DFT results

* cubic In7Sn (#225): r2SCAN meta-GGA (remark: elastically unstable) elastic tensor component C11 39.9 GPa, elastic tensor component C12 46.4 GPa, elastic tensor component C44 10.3 GPa
* YCu3Ga2 (P63/mmc): r2SCAN meta-GGA formation energy -0.37 eV per atom
* InCrF4 (C2/c): r²SCAN+U fluorine 2p occupation number per atom 5.6, band center ε_2p − E_VBM of occupied F states -5.74 eV
* rhombohedral Ag2Al7Sr3 (#166): r2SCAN meta-GGA imaginary part of the interband dielectric function at 0.5 eV 74, imaginary part of the interband dielectric function at 0.75 eV 44, imaginary part of the interband dielectric function at 1 eV 32, imaginary part of the interband dielectric function at 1.25 eV 25, imaginary part of the interband dielectric function at 1.5 eV 24, imaginary part of the interband dielectric function at 2 eV 19
* monoclinic Mg2MnPd8 (#12): r2SCAN meta-GGA d ln M/d ln V 0.16, bulk modulus (K) 143 GPa
* orthorhombic Ba5Ge2Te2 (#64): r2SCAN meta-GGA r2SCAN gap without SOC 0.55 eV
* Nb7P4 (C2/m): r2SCAN meta-GGA average partial charge on niobium by Bader partitioning 0.90 e, average partial charge on phosphorus by Bader partitioning -1.57 e
* hexagonal Al9Fe2Sr (#191): r2SCAN meta-GGA Fe–Al nearest-neighbor distance 2.30 Å, Sr–Al nearest-neighbor distance 3.54 Å